* H-terminated Si(100)-(2×1) with one H per dimer atom, reaction Si-H* + Ni(acac)2 → Si-Ni(acac)* + Hacac (ligand exchange on a hydrogen-ended surface), 1.18 nm² surface cell: r²SCAN+rVV10 length of the new Ni-Si bond in the product 2.11 Å
* gas-phase abstraction Pt(CH3)2(cod) + O → Pt(CH2)(CH3)(cod) + OH, cod: 1,5-cyclooctadiene: transition-state theory with Eckart tunneling on r²SCAN-D4//ωB97X-D3(BJ) (remark: not checked against measurements) log10 of the rate constant in cm³ molecule⁻¹ s⁻¹ (100 °C, high-pressure limit) -9.2, log10 of the rate constant in cm³ molecule⁻¹ s⁻¹ (200 °C, high-pressure limit) -9.2, log10 of the rate constant in cm³ molecule⁻¹ s⁻¹ (300 °C, high-pressure limit) -9.2, log10 of the rate constant in cm³ molecule⁻¹ s⁻¹ (400 °C, high-pressure limit) -9.2
* the gas-phase oxidative addition CoH(PF3)3 + SiH2Cl2 → CoH(SiH2Cl)Cl(PF3)3: PBE0-D3(BJ)//ωB97X-D3(BJ) (remark: the same calculation in ωB97M-V missed its lab check on activation energies) activation enthalpy at 298 K (from separated reactants, singlet path) -16.9 kJ/mol
* CoCl2 on the Al/Co-terminated (110) surface of CoAl at an initial CH3CH(CH2)CH3 coverage of 3.3 nm⁻², surface cell area 0.91 nm²: RPBE//rev-vdW-DF2 (remark: the same calculation in rev-vdW-DF2 missed its lab check on clean surfaces; it may split as it lands) change in adsorption energy from the clean surface (positive if weaker) 0.29 eV
* amorphous HfF4 model, reaction Hf* + 4 F* + 4 HNMe2(g) → Hf vacancy + Hf(NMe2)4(g) + 4 HF(g) at a top Hf atom (originally bonded to 6 F), 1.39 nm² surface cell: HSE06-D3(BJ)//r²SCAN+rVV10 (remark: r2SCAN+rVV10 missed its lab check on which materials etch; one site of one small amorphous model) overall reaction energy per atom removed 7.23 eV
* 4H-silicon carbide, (P_C + Mg_Si) complex, lowest-energy configuration for each charge state: r2SCAN (remark: not checked against measurements) transition level above valence band (0/-1) 0.64 eV, pressure coefficient of the transition level's height above the valence band (0/-1) 3 meV/GPa, pressure coefficient of the transition level's depth below the conduction band (0/-1) 0 meV/GPa
* bixbyite indium oxide [Ia-3], (Mg_In + Hf_In) complex, charge +1, spin 1/2, on the In site with 6 O at a mean 2.18 Å and the In site with 6 O at a mean 2.19 Å, about C1 symmetry, nucleus: O with 4 In at 2.13 to 2.32 Å, 2.66 Å from the atom with the most spin: PBEsol on HSE06 geometries isotropic ¹⁷O hyperfine coupling a -10.0 MHz, axial ¹⁷O hyperfine coupling b (A∥ = a + 2b) -27.2 MHz, quadrupole coupling eQVzz/h of ¹⁷O -2.14 MHz, net spin on the atom (in its Voronoi cell) 0.172 electrons
* β-Si3N4(0001) with 6.0 F and 6.0 NH per nm², C atom (bonded to 3 H and Al; one of 2 alike) of intact adsorbed AlMe2Cl, coverage 0.67 per nm²: PBEsol ΔSCF on r²SCAN+rVV10 geometries (remark: its lab check passed, but had no case like this) core-level C 1s binding energy (from the vacuum level of the adsorbate-free surface, calibrated to one measured line) 288.56 eV
* amorphous In-Ga-Zn-O (In:Ga:Zn = 1:3:6), Ga atom (bonded to 4 O at 1.80 to 1.87 Å), pristine, quenched model 6: HSE06 on r²SCAN geometries (remark: such values missed their lab check; a learned potential made the glass) quadrupole coupling C_Q of ⁷¹Ga 19.5 MHz
* cyclo[CH2CH2CHCHCH2CHCHCH]* → cyclo[CH2CHCHCH2CHCHCHCH]* + H* on Al/Cu-terminated θ-CuAl2(101): harmonic transition-state theory on r²SCAN+rVV10//rev-vdW-DF2 (remark: the same calculation in rev-vdW-DF2 missed its lab check on barriers) log10 of the forward rate constant in s⁻¹ (200 °C) 2.9, log10 of the forward rate constant in s⁻¹ (300 °C) 4.7, log10 of the forward rate constant in s⁻¹ (400 °C) 6.1
* surface reaction cyclo[CHCHCHCHCHCHCHCH]* -> cyclo[CCHCHCHCHCHCHCH]* + H* on the (001) face of η2-CuAl, Al/Cu-terminated, in the b < c < a setting: rev-vdW-DF2 (remark: not checked against measurements) reaction energy (each species adsorbed separately) 0.71 eV
* a Ge dangling bond (backed by three Ge) with added Cl near the interface of GeO2 on Ge(001), 1.5 Å into the Ge from interface 2: HSE06 (remark: one site in one model) net spin moment (charge state 0) 0.00 μB, length of the Cl atom's shortest bond, to Ge (charge state 0) 2.203 Å, intrinsic atomic orbital (IAO) charge of the Cl atom (charge state 0) -0.26 e
* AlAs (aluminum arsenide), (H_i + Si_Al) complex, 0 charge state, C_3v configuration: RPBE at r²SCAN's lattice bond length H-Si (at the defect, 64-site cell, one k-point) 1.561 Å
* aqueous conversion of [Mn(C2H5O7P2)(H2O)4]⁻ (octahedral, sextet, ligand bound by 2 phosphoryl O, protonated at alcohol O and phosphoryl O) to [Mn(C2H5O7P2)(H2O)3]⁻ (octahedral, sextet, ligand bound by 3 phosphoryl O, protonated at alcohol O and phosphoryl O), balanced by liquid water; ligand, in any protonation state: 1-hydroxyethane-1,1-diphosphonate: PBE0-D3(BJ)/SMD//B3LYP-D4 with no outer waters (remark: not checked against measurements) standard Gibbs energy change at 25 °C 1.1 kJ/mol
* substitutionally Al-doped MgZnO2 (Pmc21), Al_Zn on 3.12% of the Zn sites, 6.6×10²⁰ cm⁻³, ordered alloy phase, periodic dopants in the neutral charge state, undoped r2SCAN lattice vectors, spin-orbit effects omitted: LAK on r²SCAN geometries (remark: not checked against measurements) Fermi level above the conduction band edge (undoped host with as many electrons in rigid bands) 0.740 eV, density of states at the Fermi level (undoped host with as many electrons in rigid bands) 1.6e+21 per eV per cm³
* aqueous cleavage of the Sn-O bond of Sn(OH)3-OSn(OH)2CH3 (a cluster model of a tin-oxo resist) by H2O2 (keeping its O-O bond), 3 extra explicit H2O, [etchant] = 1 M, incoming ligand coordinates to the metal first: LC-ωPBE-D3(BJ)/SMD//B3LYP-D4 (remark: this method missed its lab check; the change with temperature is unreliable; the metal has fewer neighbors than in many solids, so may react far more easily than its film; the metal may hold too few waters; ωB97M-V's barriers on metals are below measured ones; forms with a further bridge, which can be much lower, were left out) log10 of the Eyring rate per bond in s⁻¹ (80 °C, 1 mol/L of etchant) 5.8
* TiSi2 (titanium disilicide) [Cmcm], one B atom captured by the Ti monovacancy, B surrounded by 3 Si and 3 Ti, Si shifted off lattice sites, counting vacancy formation, B delivered from B2H6 with H2 evolved, removed Ti relative to pure Ti: r2SCAN (remark: not checked against measurements) solution energy (without zero-point energy) 4.59 eV, solution energy (with zero-point energy) 4.24 eV
* bare hexagonal La2O3(0001) surface, surface O atom (bonded to 3 La, and to Si of the adsorbate; 0.6 Å above the adsorbate-free surface's top heavy atom) beside reacted SiCl4 (split into Cl3Si (on La and O) and Cl (on La)), adsorbed at a surface density of 0.83 × 10¹⁴ per cm²: r²SCAN ΔSCF on r²SCAN+rVV10 geometries (remark: its lab check passed, but had no case like this; other products may be lower; a little less sure, as it converged slowly) core-level O 1s binding energy (from the vacuum level of the adsorbate-free surface, calibrated to one measured line) 536.03 eV
* a shorted capacitor of wurtzite Al0.67Sc0.33N (0001) between Ti-ended TiN(111) electrodes, 8 cation planes thick, ordered alloy with zigzag chains of the rarer cation, rock-salt TiN strained to fit the film, abrupt single-domain model, polarized from bottom to top, with one added H atom in the top electrode, one per 55 Å², neutral cell, planes counted from the interface that the polarization points away from: r²SCAN+rVV10 (remark: not checked against measurements; the electrode is strained by up to 5.6%) density of states at the Fermi level in cation plane 1 0.059 per eV per cation, density of states at the Fermi level in cation plane 2 0.0069 per eV per cation, density of states at the Fermi level in cation plane 3 0.00075 per eV per cation, density of states at the Fermi level in cation plane 4 0.00010 per eV per cation, density of states at the Fermi level in cation plane 5 0.00017 per eV per cation, density of states at the Fermi level in cation plane 6 0.00081 per eV per cation
* low-cristobalite SiO2 (101) facet carrying trimethylsilyloxy groups at 2.4/nm² and OH at 2.4/nm², Sn atom (bonded to 4 Cl, and to O of the surface) of intact adsorbed SnCl4, adsorbed at a surface density of 0.61 × 10¹⁴ per cm²: r²SCAN ΔSCF on r²SCAN+rVV10 geometries (remark: not checked against measurements; one of several forms of this termination) initial-state part of the Sn 3d5/2 shift (relative to Sn bonded to 4 Cl in gaseous SnCl4) -0.82 eV
* ordered Hf0.5Zr0.5O2 [Pc], (Mg_Hf + C_O) complex, polar orthorhombic phase, Hf and Zr in alternate (001) planes, charge +1, spin 1/2, on the O site with 2 Hf and 1 Zr at a mean 2.11 Å, about C1 symmetry, nucleus: Mg with 6 O at 1.95 to 2.31 Å and 1 C at 2.23 Å, part of the defect, 2.23 Å from the atom with the most spin: HSE06 (remark: this charge is never the stable one; the isotropic part lacks core polarization) principal ²⁵Mg hyperfine value (smallest in size) -0.14 MHz, principal ²⁵Mg hyperfine value (middle in size) 1.68 MHz, principal ²⁵Mg hyperfine value (largest in size) 1.82 MHz
* HCl etching of the Sn-O bond of the Sn(OH)3-OIn(OH)2(H2O) cluster (model of an In, Ga, Zn or Sn oxide, e.g. IGZO or ITO) in water, 3 additional explicit water molecules, 1 M preassociated etchant, incoming ligand binds to the metal first: ωB97M-V/SMD//B3LYP-D4 (remark: this method missed its lab check; the metal has fewer neighbors than in many solids, so may react far more easily than its film; the metal may hold too few waters; ωB97M-V's barriers on metals are below measured ones; forms with a further bridge, which can be much lower, were left out) Gibbs energy barrier at 25 °C (largest rise from the reactants or any minimum reached first) 50.4 kJ/mol, log10 of the Eyring rate per bond in s⁻¹ (25 °C, 1 mol/L of preassociated etchant) 4.0
* clean (-111)-oriented monoclinic ZrO2 surface, S atom (bonded to 6 F) of intact adsorbed SF6, adsorbed at a surface density of 0.75 × 10¹⁴ per cm²: PBEsol ΔSCF on r²SCAN+rVV10 geometries (remark: its lab check passed, but had no case like this; less sure, as electrons probably drifted into a level that the hole pulls down; functionals disagree widely) core-level S 2p3/2 binding energy (from the vacuum level of the adsorbate-free surface, calibrated to one measured line) 177.94 eV
* O diffusion along the Σ13 (320)[001] symmetric tilt grain boundary in fcc Cu: PBEsol (remark: the same calculation in r2SCAN missed its lab check) migration barrier of the interstitial O (along [001]) 0.55 eV, migration barrier of the interstitial O (along [2-30]) 1.46 eV
* dissociation of adsorbed SiIOC(CH3)(CHC(CH3)(O)) into adsorbed SiOC(CH3)(CHC(CH3)(O)) and an adsorbed I atom on the Co/Si-terminated (110) surface of CoSi2: harmonic transition-state theory on rev-vdW-DF2 (remark: this method missed its lab check on barriers; DFT didn't follow the whole path) log10 of the forward rate constant in s⁻¹ (200 °C) 8.9, log10 of the forward rate constant in s⁻¹ (300 °C) 9.5, log10 of the forward rate constant in s⁻¹ (400 °C) 10.0, log10 of the backward rate constant in s⁻¹ (300 °C, per site at unit coverages) 9.2
* alpha-Al2O3 [R-3c], Ca on Al's site, charge 0, spin 1/2, about C1 symmetry, nucleus: Ca with 6 O at 2.08 to 2.31 Å, part of the defect, 2.15 Å from the atom with the most spin: HSE06 (remark: the isotropic part lacks core polarization) isotropic ⁴³Ca hyperfine coupling a -11.6 MHz, axial ⁴³Ca hyperfine coupling b (A∥ = a + 2b) -3.82 MHz
* acid hydrolysis of the Si–O bond in the low-k organosilicate cluster model Si(CH3)(OH)2-OSiH3 by aqueous H3O⁺, 1 explicit waters beyond the reactants, c(etchant) = 1 mol/L, associative: ωB97M-V/C-PCM//B3LYP-D4 (remark: this method missed its lab check; the change with temperature is unreliable; with so few waters the barrier may be far off) log10 of the Eyring rate per bond in s⁻¹ (80 °C, 1 mol/L of etchant) 1.7, log10 of the Eyring rate per bond in s⁻¹ (160 °C, 1 mol/L of etchant) 2.4
* amorphous In-Zn oxide (In:Zn = 2:1), O atom (neighbours In at 2.01 Å (which has 4 O), In at 2.07 Å (6 O), In at 2.14 Å (5 O)), defect-free, quenched sample 2, 1 eV broadening, energy scale calibrated to ZnO's measured peak: LAK with a full core hole on r²SCAN geometries (remark: such values missed their lab check; a learned potential made the glass) onset of the O K-edge absorption (where the cross-section reaches 0.25 Mb) 531.14 eV, centroid of the O K-edge absorption (over 528 to 548 eV) 538.56 eV, peak energy of the O K-edge absorption (1st of 4 peaks) 532.7 eV, peak energy of the O K-edge absorption (2nd of 4 peaks) 535.3 eV, peak energy of the O K-edge absorption (3rd of 4 peaks) 536.7 eV, peak energy of the O K-edge absorption (4th of 4 peaks) 539.4 eV
* monoclinic hafnium oxide, (In_Hf + F_O) complex, lowest-energy configuration for each charge state: HSE06 (remark: not checked against measurements) lowest principal value of the elastic dipole (positive if it expands the crystal) (charge 0) 1.8 eV, middle principal value of the elastic dipole (positive if it expands the crystal) (charge 0) 4.0 eV, highest principal value of the elastic dipole (positive if it expands the crystal) (charge 0) 6.4 eV
* CHF3 on clean Pd(111), molecular adsorption, coverage 0.95 nm⁻²: r²SCAN+rVV10 (remark: this method missed its lab check) adsorption energy (negative if bound) -0.32 eV
* gaseous ZnCpEt, name: (cyclopentadienyl)(ethyl)zinc: G0W0@ωB97X-D3(BJ)//ωB97X-D3(BJ) (remark: not checked against measurements) binding energy of occupied level 14 (counted from the highest, with levels of like energy grouped) 22.5 eV, binding energy of occupied level 15 (counted from the highest, with levels of like energy grouped) 23.5 eV, binding energy of occupied level 16 (counted from the highest, with levels of like energy grouped) 27.0 eV
* two-dimensional SnTe monolayer with the SnS-type lattice, at -2% strain along the zigzag axis with the other axis held, in a form that is relaxed from a start with the two planes slid opposite ways, and the metals close together between the chalcogens, on the polar form's lattice: r2SCAN (remark: not checked against measurements) energy relative to the polar form 91.20 meV per 4-atom cell